Simulation summary

We ran r2SCAN on an Al-site vacancy paired with Ge on the Al site in theta-Al2O3 (in the lowest form on its migration path) (remark: not checked against measurements) and found that its min eig(Pij), elastic dipole tensor, q = -2, EF − E_VBM = 0 (positive for expansion) is -11.2 eV, its median eigenvalue of Pij for q = -2 and EF = Ev (positive = lattice expansion) is 7.9 eV and its most positive principal value of the elastic dipole tensor for charge state -2, Fermi level pinned at the VBM (positive for an expansive defect) is 8.6 eV.

We ran r2SCAN on P on Si's site next to P on Si's site in β-Si3N4 in P63/m (in its lowest form at each charge) (remark: not checked against measurements) and found that its min eig(Pij), elastic dipole tensor, q = -2, EF − E_VBM = 0 (positive for expansion) is 2.6 eV, its median eigenvalue of Pij for q = -2 and EF = Ev (positive = lattice expansion) is 7.1 eV and its most positive principal value of the elastic dipole tensor for charge state -2, Fermi level pinned at the VBM (positive for an expansive defect) is 10.4 eV.

When interstitial H paired with an O-site vacancy in anatase (O2Ti) (in its lowest form at each charge) is calculated with HSE06 (remark: the pair may not be bound; not checked against measurements), the min eig(Pij), elastic dipole tensor, q = +3, EF − E_VBM = 0 (positive for expansion) is 9.6 eV, the median eigenvalue of Pij for q = +3 and EF = Ev (positive = lattice expansion) is 14.8 eV and the most positive principal value of the elastic dipole tensor for charge state +3, Fermi level pinned at the VBM (positive for an expansive defect) is 20.6 eV.

We ran HSE06 on Be on the Ga site in monoclinic Ga2O3 (in its lowest form at each charge) (remark: the supercell may bias an open shell's anisotropy; not checked against measurements) and found that its lowest principal elastic dipole moment at charge 0 (positive sign: defect expands the lattice) is -9.5 eV, its P2 (q = 0), elastic dipole tensor eigenvalue with P1 ≤ P2 ≤ P3 (positive for expansion) is -7.6 eV and its P1 in the 0 charge state (elastic dipole principal values ordered P1 ≥ P2 ≥ P3, positive for dilatation of the crystal) is -4.3 eV.

When Y on the Zr site in zircon (O4SiZr) (in its lowest form at each charge) is calculated with HSE06 (remark: the supercell may bias an open shell's anisotropy; not checked against measurements), the lowest principal elastic dipole moment at charge 0 (positive sign: defect expands the lattice) is 11.0 eV, the P2 (q = 0), elastic dipole tensor eigenvalue with P1 ≤ P2 ≤ P3 (positive for expansion) is 13.5 eV and the P1 in the 0 charge state (elastic dipole principal values ordered P1 ≥ P2 ≥ P3, positive for dilatation of the crystal) is 16.9 eV.

We ran DD-r2SCAN on Mn on the Hf site in HfO4Zr in Pc, monoclinic (an ordered alloy, in its lowest form at each charge) (remark: the supercell may bias an open shell's anisotropy; not checked against measurements) and found that its min eig(Pij), elastic dipole tensor, q = -1, EF − E_VBM = 0 (positive for expansion) is -7.7 eV, its median eigenvalue of Pij for q = -1 and EF = Ev (positive = lattice expansion) is -4.1 eV and its most positive principal value of the elastic dipole tensor for charge state -1, Fermi level pinned at the VBM (positive for an expansive defect) is 4.0 eV.

We ran r2SCAN on an O-site vacancy in alpha-quartz O2Si (in its lowest form at each charge) (remark: not checked against measurements) and found that its lowest principal elastic dipole moment at charge 0 (positive sign: defect expands the lattice) is -8.9 eV, its P2 (q = 0), elastic dipole tensor eigenvalue with P1 ≤ P2 ≤ P3 (positive for expansion) is 0.7 eV and its P1 in the 0 charge state (elastic dipole principal values ordered P1 ≥ P2 ≥ P3, positive for dilatation of the crystal) is 2.1 eV.

When a N self-interstitial paired with O on the N site in wurtzite GaN (in its lowest form at each charge) is calculated with DD-r2SCAN (remark: not checked against measurements), the lowest principal elastic dipole moment at charge 0 (positive sign: defect expands the lattice) is 7.3 eV, the P2 (q = 0), elastic dipole tensor eigenvalue with P1 ≤ P2 ≤ P3 (positive for expansion) is 12.8 eV and the P1 in the 0 charge state (elastic dipole principal values ordered P1 ≥ P2 ≥ P3, positive for dilatation of the crystal) is 19.8 eV.

We ran DD-r2SCAN on interstitial O in c-Si (in its lowest form at each charge) and found that its lowest principal elastic dipole moment at charge 0 (positive sign: defect expands the lattice) is 2.4 eV, its P2 (q = 0), elastic dipole tensor eigenvalue with P1 ≤ P2 ≤ P3 (positive for expansion) is 2.4 eV and its P1 in the 0 charge state (elastic dipole principal values ordered P1 ≥ P2 ≥ P3, positive for dilatation of the crystal) is 18.0 eV.

We ran HSEsol on a silicon–germanium divacancy in zinc-blende GeSi (an ordered alloy, in its lowest form at each charge) (remark: the spin is unsure; not checked against measurements) and found that its min eig(Pij), elastic dipole tensor, q = -1, EF − E_VBM = 0 (positive for expansion) is -40.5 eV, its median eigenvalue of Pij for q = -1 and EF = Ev (positive = lattice expansion) is -13.5 eV and its most positive principal value of the elastic dipole tensor for charge state -1, Fermi level pinned at the VBM (positive for an expansive defect) is -7.4 eV.

We ran PBEsol on the Ge–vacancy pair in Rh in Fm-3m, cubic (in the lowest form on its migration path) (remark: this method missed its lab check) and found that its lowest eigenvalue of the elastic dipole tensor (positive for lattice expansion) is -8.2 eV, its intermediate eigenvalue of the elastic dipole tensor (positive for lattice expansion) is -7.9 eV and its largest principal value of the elastic dipole tensor (positive for lattice expansion) is -7.5 eV.

We ran r2SCAN on Ag on the Hf site in monoclinic HfO2 (in its lowest form at each charge) (remark: not checked against measurements) and found that its min eig(Pij), elastic dipole tensor, q = -3, EF − E_VBM = 0 (positive for expansion) is 10.0 eV, its median eigenvalue of Pij for q = -3 and EF = Ev (positive = lattice expansion) is 14.7 eV and its most positive principal value of the elastic dipole tensor for charge state -3, Fermi level pinned at the VBM (positive for an expansive defect) is 24.9 eV.